Calculated properties

Task: estimate the r2SCAN+rVV10 result for the reaction Ta(NMe2)5 → Ta(NMe2)4* + NMe2* (dissociative adsorption) on clean, OH-free siloxane surface of α-quartz SiO2(0001) (1.44 nm² cell) (remark: one edge is a state of the slab's back).
Answer: energy of the slab's highest occupied state with respect to vacuum prior to reaction -8.78 eV and energy of the slab's lowest unoccupied state relative to the vacuum level before reaction -2.26 eV